DFT results

## Fe2Co2Al3Si [P4/mmm], superlattice period 4 + 4
GGA-PBEsol results
DOS within ~0.4 eV of EF: 0.745 states/eV per atom
spin polarization near the Fermi level: -21.20 %
largest single-site spin moment (m_max): 0.465 μ_B
MAE per atom (> 0 for easy axis): -0.005 meV per atom
uniaxial magnetocrystalline anisotropy constant Ku (positive for easy axis): -0.074 MJ/m³
μ_orb of the most magnetic element: 0.020 μ_B

## Zr4Ag [I4/mmm]
r2SCAN+D3(BJ) results
DOS within ~0.4 eV of EF: 0.926 states/eV per atom

## Mg2Pt2AlGa [P-3m1], 2 + 2 superlattice
r²SCAN results
DOS within ~0.4 eV of EF: 0.302 states/eV per atom

## ordered Mo0.5W0.5N [P-6m2], superlattice period 1 + 1
MGGAC results
DOS within ~0.4 eV of EF: 0.559 states/eV per atom

## PtPdCo3 [Imm2]
HSE results
DOS within ~0.4 eV of EF: 0.357 states/eV per atom
spin polarization near the Fermi level: -31.76 %
largest single-site spin moment (m_max): 2.237 μ_B

## TiNbC [P-3m1], superlattice period 4 + 4
r²SCAN results
DOS within ~0.4 eV of EF: 0.676 states/eV per atom

## CaTiSb2 [R-3m]
r²SCAN results
DOS within ~0.4 eV of EF: 0.401 states/eV per atom

## ZrTiMo2Mg2C2 [P3m1], superlattice period 2 + 2
HSE results
DOS within ~0.4 eV of EF: 0.524 states/eV per atom

## TiCo2CuAlGa [Pmc2_1], superlattice period 2 + 2
GGA-PBEsol results
DOS within ~0.4 eV of EF: 0.580 states/eV per atom

## ordered Cd0.5Hg0.5S [P4/nmm], superlattice period 2 + 2
AM05 results
DOS within ~0.4 eV of EF: 0.322 states/eV per atom

## Ir2Co2SiGe [P4mm], superlattice period 1 + 1
GGA-PBEsol results
DOS within ~0.4 eV of EF: 1.084 states/eV per atom
spin polarization near the Fermi level: -17.12 %
largest single-site spin moment (m_max): 0.591 μ_B

## Sc3Cu2 [P-3m1]
WC results
DOS within ~0.4 eV of EF: 1.126 states/eV per atom